Simulation summary

Formula  Space group  Method  Cell volume per atom [Å³/atom]
BaCd2  Imma  r²SCAN  31.8
LiAlC4N4  P-43m  WC  21.3